CO/Ti₅Si₃(0001) with mixed Si/Ti termination
functional: rev-vdW-DF2
remark: the program warned about an electronic state
shortest interfacial C–Ti bond, adsorbate C to surface Ti: 1.92 Å
shortest interfacial O–Ti bond, adsorbate O to surface Ti: 2.21 Å
r(C–O) within the adsorbate: 1.29 Å